| crystal | symmetry | case | theory | remark | formation energy from the elements [eV per atom] | experimental value |
|---|---|---|---|---|---|---|
| rhombohedral In₂Al₅As₆Sb | R3m | - | AM05 | doubtful: it includes the strain energy of another functional's geometry | -0.27 | - |
| orthorhombic Cs₂As₂P | Fmmm | - | rSCAN | doubtful: it includes the strain energy of another functional's geometry | -0.55 | - |
| TaCo | P63/mmc | - | r²SCAN | - | -0.11 | - |
| orthorhombic LaZn₂GeC | Cmcm | - | optPBE-vdW | - | -0.13 | - |
| rhombohedral Nb₂VWC₃ | R3m | - | HSE | doubtful: it includes the strain energy of another functional's geometry | -0.41 | - |
| tetragonal Sc₅GeS₄ | I4/m | - | r²SCAN | - | -1.94 | - |
| rhombohedral Na₂Li₂SrP₂ | R-3m | - | rev-vdW-DF2 | doubtful: it includes the strain energy of another functional's geometry | -0.73 | - |
| monoclinic PtPd₃P | C2/m | - | PET-MAD-S 1.6 (machine-learned potential) | - | -0.40 | - |
| tetragonal YAuBi₂ | P4/nmm | - | PET-OMat-S (machine-learned potential) | - | -0.51 | - |
| monoclinic ZrTiN | C2/m | - | PET-OMat-S (machine-learned potential) | - | -1.27 | - |
| monoclinic SnInS₂Br | P2₁/m | two-dimensional (2D) nanosheet, thickness 1 layer | r²SCAN+rVV10 | - | -0.70 | - |
| trigonal Ag₃AlGa₂S₆ | P31m | - | optB86b-vdW | - | -0.60 | - |
| tetragonal Na₄OI₂ | I4/mmm | - | MACE-MPA-0 (machine-learned potential) | - | -1.39 | - |
| hexagonal Zr₆VGa₂ | P-62m | - | HSE | doubtful: it includes the strain energy of another functional's geometry | -0.27 | - |
| monoclinic Y₆AuAg₅ | P2/m | - | GGA-PBEsol | doubtful: it relaxed to a cell whose proportions differ from the given one's by over 8% | -0.44 | - |
| monoclinic Sn₂PtS₆ | C2/m | - | rVV10 | - | -0.51 | - |
| orthorhombic CuSbTe | Pnma | - | DFT-LDA | doubtful: it includes the strain energy of another functional's geometry | 0.01 | - |
| MgZn3In4As4Se4 | R3m | - | PET-OMat-S (machine-learned potential) | - | -0.49 | - |
| CuZnGaS3 | Cm | - | PET-OMat-S (machine-learned potential) | - | -0.64 | - |
| Au3Cu | R-3m | - | GGA-PBEsol | - | 0.00 | Au3Cu (phase not stated): formation enthalpy = -16.1 kJ/mol (298 K) |
| orthorhombic Pd₃CuZn | Cmcm | - | r²SCAN+SOC | - | -0.34 | - |
| rhombohedral MgCdSn₂O₆ | R3 | - | r²SCAN | - | -2.00 | - |
| monoclinic MgZn₃Si₄N₈ | C2 | - | HSE | - | -1.00 | - |
| monoclinic Mg₂HfO₄ | C2/m | - | GGA-PBEsol | - | -3.01 | - |
| hexagonal Ni₆TiSi₄ | P-6m2 | - | HSE | - | -0.63 | - |
| Cs4MgAsP | R3m | - | r²SCAN | - | -0.50 | - |
| tetragonal NbRu₃Ge₂ | P4/mmm | - | r²SCAN+D3(BJ)+SOC | - | -0.28 | - |
| Ba2SnTe3 | C2/c | - | HSE | - | -1.42 | - |
| trigonal Mg₂Pd₃Sb | P-3m1 | - | r²SCAN+D3(BJ) | - | -0.68 | - |
| hexagonal HfCo₂Ga | P6₃/mmc | - | MACE-MPA-0 (machine-learned potential) | - | -0.40 | - |
| cubic Sc₆Sn₂O | Fm-3m | - | MS-PBEl | doubtful: it includes the strain energy of another functional's geometry | -1.02 | - |
| LaYAgZn | F-43m | - | HSE | doubtful: it includes the strain energy of another functional's geometry | -0.32 | - |